## diamond (C), Co substitutional, q = -2, 3 unpaired spins
HSE06 (partly with r²SCAN force constants) + T-matrix results
remark: not checked against measurements; leaves out scattering by the defect's spin or reorientation; from a small supercell, whose images affect the defect strongly
lowest frequency of resonant phonon scattering, identified from phase shifts, sharp or broad: 8.3 THz

## sapphire (Al2O3), Li on the Al site, q = -2
HSE06 (partly with r²SCAN force constants) + T-matrix results
remark: not checked against measurements; the defect's scattering is probably a little low; a charged defect's resonance can depend on the cell's size
lowest frequency of resonant phonon scattering, identified from phase shifts, sharp or broad: 8.8 THz

## ZnInGaO4 (R3m), W on the Zn site, ordered host, defect in charge state +4
r²SCAN + T-matrix results
remark: not checked against measurements; the defect's scattering is probably a little low; a charged defect's resonance can depend on the cell's size; the real, disordered material conducts heat much less well
lowest frequency of resonant phonon scattering, identified from phase shifts, sharp or broad: 2.2 THz

## 2H-AlN, Co on the Al site, q = +2
r²SCAN + T-matrix results
remark: not checked against measurements; the defect's scattering is probably a little low; a charged defect's resonance can depend on the cell's size
lowest frequency of resonant phonon scattering, identified from phase shifts, sharp or broad: 6.3 THz

## beta-Si3N4, O on the N site, N position 2c on the triad axis, defect with net charge -1
HSE06 (partly with r²SCAN force constants) + T-matrix results
remark: not checked against measurements; the defect's scattering is probably a little low; a charged defect's resonance can depend on the cell's size; this method makes the pure crystal's conductivity far too high
lowest frequency of resonant phonon scattering, identified from phase shifts, sharp or broad: 5.4 THz

## 4H-SiC, Nb on the C site, 4H crystal, defect of charge +2 and spin 2S = 1, Nb sitting off the k-type C lattice site
HSE06 (partly with r²SCAN force constants) + T-matrix results
remark: not checked against measurements; the defect's scattering is probably a little low; a charged defect's resonance can depend on the cell's size; leaves out scattering by the defect's spin or reorientation; from a small supercell, whose images affect the defect strongly
lowest frequency of resonant phonon scattering, identified from phase shifts, sharp or broad: 4.5 THz

## beta-Ga2O3 (C2/m), Be on Ga's site, tetrahedral Ga site, charge +1
HSE06 (partly with r²SCAN force constants) + T-matrix results
remark: not checked against measurements; the defect's scattering is probably a little low; a charged defect's resonance can depend on the cell's size
lowest frequency of resonant phonon scattering, identified from phase shifts, sharp or broad: 3.0 THz

## c-BN, Cl on the N site, neutral charge state
PBEsol (partly with r²SCAN force constants) + T-matrix results
remark: not checked against measurements; from a small supercell, whose images affect the defect strongly
lowest frequency of resonant phonon scattering, identified from phase shifts, sharp or broad: 10 THz

## diamond-cubic Ge, Ru substitutional, neutral charge state
HSE06 (partly with r²SCAN force constants) + T-matrix results
remark: not checked against measurements; from a small supercell, whose images affect the defect strongly
lowest frequency of resonant phonon scattering, identified from phase shifts, sharp or broad: 2.4 THz

## zinc-blende BAs, interstitial Cu atom, q = +1
r²SCAN + T-matrix results
remark: not checked against measurements
lowest frequency of resonant phonon scattering, identified from phase shifts, sharp or broad: 3.2 THz

## zinc-blende GeSi (F-43m), Co on Si's site, ordered model, neutral, 1 unpaired electron
r²SCAN + T-matrix results
remark: not checked against measurements; leaves out scattering by the defect's spin or reorientation; rough, as its electronic state depends on the k-points; the real, disordered material conducts heat much less well
lowest frequency of resonant phonon scattering, identified from phase shifts, sharp or broad: 1.9 THz

## monoclinic ZrO2 (P21/c), interstitial Fe atom, q = +3, 3 unpaired spins
HSE06 (partly with r²SCAN force constants) + T-matrix results
remark: not checked against measurements; the defect's scattering is probably a little low; a charged defect's resonance can depend on the cell's size; leaves out scattering by the defect's spin or reorientation; the host's anharmonic force constants fit less well than usual
lowest frequency of resonant phonon scattering, identified from phase shifts, sharp or broad: 3.2 THz